DFT results

hydrogenated silicon-rich silicon nitride (SRN, a-SiN:H, H atomic fraction 13%) represented by Si$_{52}$N$_{56}$H$_{16}$, reaction Si-H + H2O → Si-OH + H2 of one molecule with one Si-H bond, at one 1.49 Å bond picked for a low transition state, with the attacked Si bonded to 1 H, 2 N and 1 Si, and the leaving H to 1 Si, before the molecule comes; r2SCAN+rVV10 (remark: the glass is a bond-switching model); net atomic charge on the attacked Si (Bader): 2.19 e; Bader charge of the leaving hydrogen: -0.65 e
RuAl(110) surface carrying 12.0 adsorbed bromine atoms per nm², with no adsorbates beforehand, 1.00 nm² supercell; RPBE//r2SCAN+rVV10 (remark: a rebuilt layer, which a real surface needn't reach; r2SCAN+rVV10 missed its lab check on level shifts; r2SCAN+rVV10's magnetism here may be an artefact); electronic work function: 6.08 eV; work function change upon surface modification: 1.49 eV
quartz (SiO$_2$) in P3$_2$21, No. 154, C-C pair ($\mathrm{C_{Si}}$–$\mathrm{C_{O}}$), defect charge +1, electron spin 1/2, point symmetry ~C1; DD-PBE0 on HSE06 geometries; net unpaired spin on all carbon atoms combined: 0.70 electrons; net unpaired spin on all oxygen atoms combined: 0.28 electrons; net unpaired spin on all silicon atoms combined: 0.01 electrons
gaseous RuF2, name: ruthenium difluoride; ωB97M-V//ωB97X-D3(BJ); Ru(5s) character of the attached electron's orbital at the anion's equilibrium geometry: 52 %; Ru(4d) character of the attached electron's orbital at the anion's equilibrium geometry: 43 %; RMS orbital radius of the additional electron in the relaxed negative ion: 1.7 Å
bare Ru(0001) surface, ordered monolayer of the phosphonic acid C10H6F17O3P (R-PO(OH)2 → RPO3* + H2, R = 1H,1H,2H,2H-perfluorodecyl), 1-molecule cell, 2.65 molecules/nm²; optB88-vdW on rev-vdW-DF2 geometries (remark: not checked against measurements; noisy by about 0.05 eV); work function of the bare surface: 5.33 eV
Al substituting for Co at the coincidence interface of Si-terminated CoSi2(111) with N-terminated WC-type TaN(0001), most stable site, solute coverage 1 atom per 0.86 nm², 7:12 coincidence cell, 10.9° rotation, TaN strained -2.2% and -2.2%; DFT-r2SCAN (remark: an idealized interface, with no sites tried inside the TaN; a lower structure may exist; the clean interface may be only metastable); smallest Al-N spacing around the Al solute: 1.90 Å; smallest Al-Si spacing around the Al solute: 2.54 Å; atoms-in-molecules (AIM) charge of the Al solute atom: 2.15 e; Hirshfeld magnetic moment of the aluminum solute: 0.00 μB; V$_{Vor}$(Al solute): 12.0 Å3
reaction Co(EtCp)2* → Co(cyclo[C(CHCH3)CHCHCHCH])(EtCp)* + H* on Al/Co-terminated CoAl(110); harmonic transition-state theory on optB88-vdW//rev-vdW-DF2 (remark: the same calculation in rev-vdW-DF2 missed its lab check on barriers); 200 °C forward rate constant, log10(k/s⁻¹): 6.7; 300 °C forward rate constant, log10(k/s⁻¹): 7.9; 400 °C forward rate constant, log10(k/s⁻¹): 8.7; common logarithm of the rate constant of the back reaction in s⁻¹ per site, at 300 °C and unit coverages: 2.7; log10 of the reactive sticking coefficient at 300 °C: 0.0
Al$_3$Ni$_2$(0001) slab in P-3m1, No. 164, outer planes as cut: Al/Ni/Al/Al at depths of 0.0/0.7/1.7/3.2 Å, axes: 4.0 × 4.0 × 4.9 Å; rev-vdW-DF2 (remark: not checked against measurements); surface energy σ (at mid-range chemical potentials): 2.0 J/m2; surface energy σ (Al-poor limit): 2.1 J/m2; surface energy σ (Al-rich limit): 1.9 J/m2
sapphire (Al$_2$O$_3$), Sb substitutional on Al ($\mathrm{Sb_{Al}}$), charge +1, spin 1/2, about C3 symmetry, nucleus: Sb with 6 O at 2.03 to 2.11 Å, part of the defect and with the most spin; DD-PBE0 on HSE06 geometries (remark: this charge is never the stable one; the isotropic part lacks core polarization); A$_{iso}$(¹²¹Sb): 17543 MHz; anisotropic ¹²¹Sb hyperfine constant b (A∥ = a + 2b): 57.0 MHz
Sn$_7$Ru$_3$ in Im-3m, No. 229, crystal structure from r2SCAN; PBEsol + Boltzmann transport with a constant mean free path (remark: the same calculation in r2SCAN missed its lab check); Hall carrier density at 295 K from the absolute value of the average Hall coefficient: 0.532 ×10²² cm⁻³; Hall mobility per nm of mean free path at 295 K: 4.62 cm2/V·s
H-covered 4H-SiC(000-1) with bilayer steps, apart from the reacting sites, reaction SiHCl3(g) → SiHCl2* + Cl* (dissociative adsorption; SiHCl2 goes to the C atom and Cl to the Si atom) at an atom of a step's edge and a top atom bonded to it (bare Si and bare C), 2.62 nm² supercell; ωB97M-V//r2SCAN+rVV10 (remark: not checked against measurements); adsorption energy before reaction (negative if bound): -0.60 eV; E(product) − E(separated reactants): -3.62 eV
CH$_3$CHC adsorbed on the Pt(111) surface; rev-vdW-DF2; total net Bader charge summed over the adsorbate atoms: -0.07 e; adsorbate-induced work function change, one adsorbate per 1.29 nm²: -0.56 eV; highest-frequency harmonic mode of the adsorbate: 3020 cm-1
polar orthorhombic (Pca21) ZrO2 with Y on 12.5% of the cation sites and compensating vacancies on 3.12% of the O sites, stress-free, one quasi-random Zr28Y4O62 cell, single domain, axis 1 the long one and 3 along the polarization as counted from fluorite; DFT-PBEsol (remark: not checked against measurements; a more distorted form of the stress-free polar phase is lower); piezoelectric strain constant d$_{33}$: -2.0 pm/V; piezoelectric strain constant d$_{31}$: 1.3 pm/V; piezoelectric strain constant d$_{32}$: -3.1 pm/V; piezoelectric strain constant d$_{15}$: 0.3 pm/V; piezoelectric strain constant d$_{24}$: 12.1 pm/V; d33,f (clamped film, along c): -2.66 pm/V
low-density amorphous InGaZnO$_4$ (5.53 g/cm³), In atom (bonded to 5 O; to 6 O without the defect; 2.56 Å from the defect) at an O vacancy (charge 0; the missing O was bonded to 3 In and 1 Ga; nearest metals In at 1.5 Å, Ga at 1.8 Å, In at 2.6 Å, In at 2.7 Å and Ga at 3.2 Å); DFT-r2SCAN (remark: not checked against measurements; a learned potential made the glass; includes a lasting rearrangement of the glass; with the core hole its sign may differ); initial-state In 1s binding energy relative to the average for indium in the defect-free film: 0.25 eV; initial-state In 1s core-level shift (CLS) from the same atom's binding energy in the pristine structure: 0.22 eV
free-standing (101) slab of tetragonal (P42/nmc) HfO$_2$ with 6 cation layers, top and bottom surfaces each with 2 H$_2$O added per 45 Å², Miller indices of the 3.6 × 3.6 × 5.2 Å cell; LDA on r2SCAN+rVV10 geometries (remark: the same calculation in r2SCAN+rVV10 missed its lab check); surface energy σ (mean of both faces, relative to the crystal and free H2O at 0 K): 0.1 J/m2; E$_{ads}$ per H$_2$O on the clean slab (negative if exothermic): -1.865 eV
reaction of adsorbed HCl with adsorbed O to give adsorbed OH and adsorbed Cl on the Si-terminated (111) surface of CoSi$_2$; harmonic transition-state theory on rev-vdW-DF2 (remark: this method missed its lab check on barriers); log10(k$_f$/s⁻¹) at 200 °C, per site at unit coverages: 12.5; log10(k$_f$/s⁻¹) at 300 °C, per site at unit coverages: 12.6; log10(k$_f$/s⁻¹) at 400 °C, per site at unit coverages: 12.7; common logarithm of the rate constant of the back reaction in s⁻¹ per site, at 300 °C and unit coverages: 2.6
Cl at the asymmetric 104° grain boundary (2 -3 5)/(-1 0 -1) in MnP-type NiSi, lowest-energy configuration from the search, coverage 3.16 nm⁻²; RPBE (remark: not checked against measurements; the solute changed the boundary's structure; a lower structure may exist); mean segregation energy per solute atom (segregated state minus most stable site in bulk NiSi): -4.72 eV
amorphous indium gallium zinc oxide with an atomic ratio of In:Ga:Zn = 1:1:2, Zn atom (bonded to 4 O; 2.41 Å from the defect) at an O vacancy (charge +2; the missing O was bonded to 2 In and 2 Zn; nearest metals In at 2.0 Å, Zn at 2.4 Å, In at 2.5 Å, Zn at 3.2 Å and Zn at 3.3 Å); HSE06 on r2SCAN geometries (remark: such values missed their lab check; a learned potential made the glass; includes a lasting rearrangement of the glass); C_Q(⁶⁷Zn): -27.9 MHz
RP-type layered perovskite Sr$_3$Ti$_2$O$_7$, (001) film coherently strained by +0.5% in plane, I4/mmm, undistorted RP cell frame with a ≤ b; DFT-PBEsol (remark: the same calculation in PBEsol on the r2SCAN+rVV10 structure missed its lab check); clamped-ion permittivity ε$_∞$,a: 5.52; high-frequency dielectric constant along b: 5.52; c-axis electronic dielectric constant: 5.28
Σ3 (111)[1-10] symmetric tilt grain boundary in bcc Mo, elongated normal to the grain boundary at 0 K with transverse dimensions constrained, 30-site bicrystal of least width 4.5 Å, boundaries separated by 14 Å, 520 eV plane-wave cutoff, strain based on the clean bicrystal's length, positive values tensile; DFT-r2SCAN; normal stress at 0% strain: -0.2 GPa; normal stress at 3% strain: 8.6 GPa; normal stress at 6% strain: 16.3 GPa; normal stress at 9% strain: 22.5 GPa; normal stress at 12% strain: 27.7 GPa; normal stress at 15% strain: 31.8 GPa
diamond cubic Si, Cl-Bi pair ($\mathrm{Cl_{i}}$–$\mathrm{Bi_{Si}}$), charge 0, C1 but nearly Cs symmetry, local vibrational mode: the only one, mostly of atoms other than the defect's Cl; DFT-r2SCAN (remark: may depend on the cell's size and k-points); harmonic vibrational wavenumber: 533 cm-1; harmonic wavenumber (³⁷Cl in place of ³⁵Cl at the defect's Cl): 532 cm-1
interstitial C near the interface of SiO$_2$ with the ±c faces of 4H-SiC, 0.9 Å from the C-face 4H-SiC (000-1) interface (interface 2) into the amorphous SiO$_2$, (2 O + 1 Si) bonded at q = +1, (2 O + 2 Si) bonded at q = -2; DFT-HSE06 (remark: one site in one model; one charge is only metastable; includes a wider rearrangement of the stack; the defect moves or rebonds away from this site; this method missed its lab check; includes rebonding); optical charge-transition level from charge +1 to 0, relative to the 4H-SiC VBM: 1.09 eV; Franck-Condon shift in the final state of the +1 → 0 charge transition: 1.41 eV; mass-weighted distortion ΔQ (+1/0): 4.1 amu^½ Å
monolayer MoS$_2$ with Cl_S substitutions at a density of 11.5 nm⁻², removal of one surface atom as MoCl5(g), 1.40 nm² supercell; RPBE//r2SCAN+rVV10 (remark: not checked against measurements; an upper bound); E$_{removal}$ (easiest site found, any ligands from the surface): 5.12 eV
gaseous ReBr⁻, sextet, anion of: rhenium monobromide; ωB97X-D3(BJ); Re–Br distance: 2.597 Å